Formula	Space group	System	Method	Remark	Result
hydroxylated (0001) surface of wurtzite ZnO with 5.6 bridging OH groups per nm²	-	O atom (bonded to H and C, and to Zn of the surface; donating an H bond to O) of intact adsorbed iPrOH, θ = 0.92 nm⁻²	PBEsol ΔSCF on r2SCAN+rVV10 geometries	the slab has an unscreened polarization field; the slab's own field lowers the top's lines by roughly 0.2 eV against the substrate's; at best metastable, as a reacted form is lower; a bond of the surface opens	BE(O 1s) relative to E_vac of the surface prior to adsorption (single-line experimental calibration) 535.35 eV; EB(O 1s) − EB(substrate O 1s) 1.83 eV
amorphous InGaZnO4	-	reaction In-O + NH3 → In-NH2 + H-O of one molecule with one In-O bond, at one 2.13 Å bond picked as typical, with the attacked In bonded to 5 O, and the leaving O to 1 Ga, 2 Zn and 1 In at angles of 110°, 114° and 116° to the bond	transition-state theory on r2SCAN+rVV10	not checked against measurements; a learned potential made the glass; other bonds change too; includes the molecule's move from another atom, where it may react more easily; rough, as the saddle's unstable mode wasn't resolved; no tunnelling or back reaction	log10(A/s⁻¹) at 25 °C (ZPE term included in A) 14.2; log10(A/s⁻¹) at 400 °C (ZPE term included in A) 13.5; log10(A/s⁻¹) at 900 °C (ZPE term included in A) 13.3
H-covered In0.5Ga0.5P(001) 2×2 surface	-	band of the umbrella of CH3 bonded to Zn (one mode per cell) at the reacting site after the step Zn(CH3)2(g) + H* → ZnCH3* + CH4(g) (at a surface P atom; with one H on each dimer), supercell cross-section 1.3 nm²	PBEsol	the product may have lower forms	harmonic vibrational wavenumber ν̃ 1130 1/cm
CaF2(111)	-	reaction Ca(HCOO)* + F* → Ca vacancy + CaF(HCOO)(g) at a top Ca atom (originally bonded to 7 F), 1.52 nm^2 surface supercell	r2SCAN+rVV10	not checked against measurements	E_des(etch product) 5.98 eV
elementary step N2H4(ads) → NH2NH(ads) + H(ads) on Mo(110) at a toluene precoverage of 1.1 nm⁻²	-	cell cross-section 1.75 nm^2	harmonic transition-state theory on r2SCAN+rVV10//rev-vdW-DF2	the same calculation in rev-vdW-DF2 missed its lab check on clean surfaces' barriers; any barrier to entering the layer is left out	log₁₀ of the reaction probability per gas-surface collision at 300 °C, without blocking by the layer 0.0
2H-AlN	-	defect pair of boron on the aluminum site and a nitrogen self-interstitial (B(Al)–N(i)), charge +1, spin 1, about Cs symmetry, nucleus: B with 4 N at 1.61 to 1.63 Å, part of the defect, 1.62 Å from the atom with the most spin	r2SCAN on HSE06 geometries	the ground state is unsure; in a test radical the isotropic part was over 25% off the all-electron value	isotropic component of the boron-11 hyperfine interaction 13.9 MHz; dipolar hyperfine coupling T of ¹¹B (A∥ = a_iso + 2T) 4.94 MHz
amorphous 5:1:3 indium-gallium-zinc oxide	-	O atom (neighbours Ga at 1.79 Å (which has 4 O), Zn at 1.94 Å (4 O), In at 2.23 Å (4 O); 3.48 Å from the defect) at an O vacancy holding one H (charge -1; as H on metal; the missing O was bonded to 2 In, 1 Ga and 1 Zn; nearest metals Ga at 1.8 Å, In at 2.1 Å, In at 2.2 Å, Zn at 2.2 Å and In at 3.5 Å)	r²SCAN	such values missed their lab check; a learned potential made the glass; it may ionize in a larger cell; metals trap two of the electrons, and in HSE06 such forms are almost never as stable as charge +1	¹⁷O quadrupole coupling constant (C_Q) 4.71 MHz; ηQ 0.70
gas-phase dissociative electron attachment e⁻ + SiF4(NHMe2) → SiF3(NHMe2)⁻ (as loosely held pieces) + F	-	-	CCSD(T)//ωB97X-D3(BJ)	not checked against measurements	thermochemical threshold Eth(0 K) 4.85 eV
V-doped ZnO (P63mc, 1.39% of Zn sites substituted, 5.9×10²⁰ cm⁻³)	-	periodically repeated neutral dopants, lattice constants fixed at the undoped r2SCAN values, no SOC	TASK on r2SCAN geometries	not checked against measurements	band velocity at the Fermi surface normalized to the undoped band's (corrected for the dopant array's band folding) 0.97; spectral weight of the unfolded band at the Fermi surface 96 %; proportion of the band's wavefunction weight on V sites at E = EF 2.4 %; fraction of the band on the replaced host atom prior to doping, at the Fermi surface 0.7 %
4H-CSi	P63mc	defect pair of sulfur on the carbon site and titanium on the silicon site (S(C)–Ti(Si)), ground-state structure at each charge state q	r²SCAN	not checked against measurements	trap level Et − Ev (0/+) 2.27 eV; pressure derivative of the (+1/0) level position above the valence-band maximum 5 meV/GPa; rate of change with pressure of EC − ET for the (+1/0) level -2 meV/GPa
amorphous indium-gallium oxide (1:5 In:Ga)	-	O atom (neighbours Ga at 1.82 Å (which has 4 O), Ga at 1.87 Å (5 O), Ga at 2.01 Å (5 O)), quenched structure 2, no defects, broadening of 1 eV, energy axis shifted so the ZnO peak matches experiment	r2SCAN with half a core hole	not checked against measurements; a learned potential made the glass	σ_peak (O K-edge absorption, 1st of 3 peaks) 1.10 Mb; O K-edge absorption cross section at the 2nd of 3 peaks 1.21 Mb; σ_abs at the 3rd of 3 O K-edge peaks 0.48 Mb
added hydrogen atom in amorphous Ru70Ta30	-	in one cell, at the highest saddle of the easiest endless path, with nearby atoms Ru 1.70, Ru 1.76, Ta 1.98 Å away	r²SCAN	a learned potential made the glass	Bader charge on H -0.30 e; rough estimate of the partial volume of hydrogen 3.1 Å3; maximum host-atom displacement d_max (found for tantalum) 0.35 angstrom
zinc-blende InP	F-43m	B on In's site next to interstitial H, charge +1, C3v symmetry, local vibrational mode: the 9th highest of 10, mostly of atoms other than the defect's H and B, in a phonon gap	r²SCAN	-	3rd highest kinetic energy distribution (KED) fraction among the 3 phosphorus atoms 1.97 Å from the defect's boron 0.02; proportion of the vibrational mode's kinetic energy localised on the hydrogen of the defect 0.02
clean (110) surface of copper	-	N atom (in NH2; bonded to 2 H, and to 2 Cu of the surface) of the adsorbed product of the step NH3 → NH2* + H* (NH3 dissociates at a bond to H), θ = 0.93 nm⁻²	PBEsol ΔSCF on r2SCAN+rVV10 geometries	not checked against measurements; the product may have lower forms	N 1s BE shift from N with 3 bonded H neighbors in NH3 vapor (WF of the adsorbate-free surface added) -3.27 eV
amorphous indium-gallium oxide (2:1 In:Ga)	-	O atom (bonded to 2 In and 1 Ga; to 3 In and 1 Ga without the defect; 2.74 Å from the defect) at an O vacancy holding two H (charge +2; as one H on metal and a hydroxyl; the missing O was bonded to 1 In and 2 Ga; nearest metals Ga at 2.0 Å, Ga at 2.1 Å, In at 2.4 Å, In at 3.0 Å and Ga at 3.7 Å)	HSE06 on r2SCAN geometries	such values missed their lab check; a learned potential made the glass	¹⁷O quadrupole coupling constant (C_Q) 5.44 MHz
reaction Ni(CH2CHCH2)(Cp)* → Ni(Cp)* + CH2CHCH2* on Al/Ni-terminated NiAl(110) precovered with 5.3 CH3 per nm²	-	cell cross-section 0.94 nm^2	harmonic transition-state theory on r2SCAN+rVV10//rev-vdW-DF2	the same calculation in rev-vdW-DF2 missed its lab check on clean surfaces' barriers; DFT didn't follow the whole path; may be too fast, as any rise to the separated fragments isn't counted	log₁₀ of the forward rate constant kf (s⁻¹) at 200 °C 0.9; log₁₀ of the forward rate constant kf (s⁻¹) at 300 °C 3.0; log₁₀ of the forward rate constant kf (s⁻¹) at 400 °C 4.5; log₁₀ of the reaction probability per gas-surface collision at 300 °C, without blocking by the layer -8.1